First-principles data

B-substituted wurtzite AlN (25% of all cation sites) with neighboring c-plane cation layers filled one by one (variable-cell relaxation to zero stress, Al36B12N48 supercell) was studied in HSE06, where its piezoelectrically stiffened longitudinal sound velocity along the c axis equals 11.83 km/s.

Within LDA, wurtzite AlN with 33.3% Yb on the cation sublattice (0 GPa, Al32Yb16N48 quasirandom supercell, single configuration) is found to have a piezoelectrically stiffened longitudinal sound velocity along the c axis of 6.53 km/s.

Within LDA, wurtzite GaN with 50% Sc on the cation sublattice ((0001) thin film under +2% biaxial strain, one quasirandom Ga24Sc24N48 supercell) (remark: not checked against measurements) is found to have a piezoelectrically stiffened longitudinal sound velocity along the c axis of 6.68 km/s.

Within LDA, AlN (wurtzite), Ca content 8.33% and Ti content 8.33% of cation sites ((0001) thin film under -1% biaxial strain, one quasirandom Al40Ca4Ti4N48 supercell) (remark: not checked against measurements) is found to have a piezoelectrically stiffened longitudinal sound velocity along the c axis of 9.89 km/s.

Within r2SCAN+rVV10, wurtzite GaN with 16.7% Lu on the cation sublattice ((0001) thin film under +1% biaxial strain, one quasirandom Ga40Lu8N48 supercell) (remark: not checked against measurements) is found to have a piezoelectrically stiffened longitudinal sound velocity along the c axis of 6.58 km/s.

Within r2SCAN+rVV10, wurtzite AlN with Dy on 25% of the cation sites (stress-free, one quasi-random Al36Dy12N48 cell) is found to have a piezoelectrically stiffened longitudinal sound velocity along the c axis of 7.59 km/s.

Within r2SCAN, wurtzite ZnS with 16.7% Ca on the cation sublattice (0 GPa, Zn40Ca8S48 quasirandom supercell, single configuration) (remark: not checked against measurements) is found to have a piezoelectrically stiffened longitudinal sound velocity along the c axis of 5.10 km/s.

wurtzite BeO with 25% Mg on the cation sublattice (0 GPa, Be36Mg12O48 quasirandom supercell, single configuration) was studied in r2SCAN (remark: not checked against measurements), where its piezoelectrically stiffened longitudinal sound velocity along the c axis equals 10.47 km/s.

wurtzite AlN with 4.17% Er on the cation sublattice (0 GPa, Al46Er2N48 quasirandom supercell, single configuration) was studied in r2SCAN+rVV10, where its piezoelectrically stiffened longitudinal sound velocity along the c axis equals 10.27 km/s.

wurtzite AlN with Be on 4.17% of the cation sites and O on 4.17% of the anion sites (0 GPa, Al46Be2N46O2 quasirandom supercell, single configuration) was studied in PBEsol, where its piezoelectrically stiffened longitudinal sound velocity along the c axis equals 10.83 km/s.

Within LDA, wurtzite ZnO ((0001) film at +3% biaxial strain) (remark: not checked against measurements) is found to have a piezoelectrically stiffened longitudinal sound velocity along the c axis of 5.98 km/s.

wurtzite GaN with Sc on 33.3% of the cation sites ((0001) film at -2% biaxial strain, one quasi-random Ga32Sc16N48 cell) was studied in r2SCAN+rVV10 (remark: not checked against measurements), where its piezoelectrically stiffened longitudinal sound velocity along the c axis equals 7.52 km/s.

Within PBEsol, vacancy-compensated Mg-doped wurtzite AlN (Mg on 18.8% of cation sites, vacancies on 6.25% of N sites) (0 GPa, Al39Mg9N45 quasirandom supercell, single configuration) is found to have a piezoelectrically stiffened longitudinal sound velocity along the c axis of 9.38 km/s.

wurtzite AlN with 4.17% Gd on the cation sublattice (0 GPa, Al46Gd2N48 quasirandom supercell, single configuration) was studied in r2SCAN, where its piezoelectrically stiffened longitudinal sound velocity along the c axis equals 10.32 km/s.

Within LDA, wurtzite GaN with Sc on 41.7% of the cation sites, with the dopants filling adjacent basal planes in turn (stress-free, Ga28Sc20N48 cell) (remark: not checked against measurements) is found to have a piezoelectrically stiffened longitudinal sound velocity along the c axis of 7.45 km/s.

Mg-substituted wurtzite ZnO (50% of all cation sites) with neighboring c-plane cation layers filled one by one (variable-cell relaxation to zero stress, Zn24Mg24O48 supercell) was studied in PBEsol (remark: not checked against measurements), where its piezoelectrically stiffened longitudinal sound velocity along the c axis equals 6.91 km/s.

Within LDA, wurtzite Al0.75Sc0.25N with Be on 4.17% of the cation sites and O on 4.17% of the anion sites (0 GPa, Al34Sc12Be2N46O2 quasirandom supercell, single configuration) is found to have a piezoelectrically stiffened longitudinal sound velocity along the c axis of 9.06 km/s.

ZnO (wurtzite), Na content 4.17% and B content 4.17% of cation sites (0 GPa, Zn44Na2B2O48 quasirandom supercell, single configuration) was studied in HSE06 (remark: not checked against measurements), where its piezoelectrically stiffened longitudinal sound velocity along the c axis equals 6.49 km/s.

wurtzite AlN with Ca on 16.7% of the cation sites and Zr on 16.7% of the cation sites ((0001) film at 0% biaxial strain, one quasi-random Al32Ca8Zr8N48 cell) was studied in r2SCAN (remark: not checked against measurements), where its piezoelectrically stiffened longitudinal sound velocity along the c axis equals 8.15 km/s.

GaN (wurtzite), Mg content 25% and Ta content 12.5% of cation sites (0 GPa, Ga30Mg12Ta6N48 quasirandom supercell, single configuration) was studied in LDA (remark: not checked against measurements), where its piezoelectrically stiffened longitudinal sound velocity along the c axis equals 6.73 km/s.

Within HSE06, wurtzite AlN doped with 41.7% Sc on the cation sites, with the dopants aligned in continuous columns along the c axis (variable-cell relaxation to zero stress, Al28Sc20N48 supercell) is found to have a piezoelectrically stiffened longitudinal sound velocity along the c axis of 8.55 km/s.

Within r2SCAN+rVV10, wurtzite AlN with Zn on 16.7% of the cation sites and Zr on 16.7% of the cation sites ((0001) film at -2% biaxial strain, one quasi-random Al32Zn8Zr8N48 cell) (remark: not checked against measurements) is found to have a piezoelectrically stiffened longitudinal sound velocity along the c axis of 8.81 km/s.

Within LDA, GaN (wurtzite), Zn content 4.17% and Ta content 2.08% of cation sites (0 GPa, Ga45Zn2TaN48 quasirandom supercell, single configuration) (remark: not checked against measurements) is found to have a piezoelectrically stiffened longitudinal sound velocity along the c axis of 7.87 km/s.

AlN (wurtzite), Zn content 16.7% and Hf content 16.7% of cation sites ((0001) thin film under +2% biaxial strain, one quasirandom Al32Zn8Hf8N48 supercell) was studied in r2SCAN (remark: not checked against measurements), where its piezoelectrically stiffened longitudinal sound velocity along the c axis equals 7.27 km/s.

B4 Zn0.67Mg0.33O with 2.08 uncompensated O vacancies per 100 O sites (0 GPa, Zn32Mg16O47 quasirandom supercell, single configuration) was studied in LDA (remark: not checked against measurements), where its piezoelectrically stiffened longitudinal sound velocity along the c axis equals 6.74 km/s.

w-AlN with 12.5% of the cation sites occupied by Mg and 12.5% by Zr (dopants filling adjacent c-planes in sequence) (variable-cell relaxation to zero stress, Al36Mg6Zr6N48 supercell) was studied in HSE06, where its piezoelectrically stiffened longitudinal sound velocity along the c axis equals 9.63 km/s.

wurtzite Zn0.67Mg0.33O with aluminum substituted on 8.33% of cation sites and a compensating cation-vacancy concentration of 4.17% of cation sites (0 GPa, Zn26Mg16Al4O48 quasirandom supercell, single configuration) was studied in HSE06 (remark: not checked against measurements), where its piezoelectrically stiffened longitudinal sound velocity along the c axis equals 6.59 km/s.

vacancy-compensated Ca-doped wurtzite AlN (Ca on 12.5% of cation sites, vacancies on 4.17% of N sites) (0 GPa, Al42Ca6N46 quasirandom supercell, single configuration) was studied in r2SCAN, where its piezoelectrically stiffened longitudinal sound velocity along the c axis equals 9.84 km/s.

Within r2SCAN, wurtzite GaN with Be on 8.33% of the cation sites and Ge on 8.33% of the cation sites (stress-free, one quasi-random Ga40Be4Ge4N48 cell) (remark: not checked against measurements) is found to have a piezoelectrically stiffened longitudinal sound velocity along the c axis of 8.18 km/s.

wurtzite AlN with Zn on 16.7% of the cation sites and Ti on 16.7% of the cation sites ((0001) film at 0% biaxial strain, one quasi-random Al32Zn8Ti8N48 cell) was studied in r2SCAN (remark: not checked against measurements), where its piezoelectrically stiffened longitudinal sound velocity along the c axis equals 9.10 km/s.

Within PBEsol, Sc-substituted wurtzite AlN (50% of all cation sites) with neighboring c-plane cation layers filled one by one (variable-cell relaxation to zero stress, Al24Sc24N48 supercell) is found to have a piezoelectrically stiffened longitudinal sound velocity along the c axis of 8.27 km/s.

wurtzite Al0.67Sc0.33N with 8.33% In on the cation sublattice (0 GPa, Al28Sc16In4N48 quasirandom supercell, single configuration) was studied in PBEsol, where its piezoelectrically stiffened longitudinal sound velocity along the c axis equals 7.97 km/s.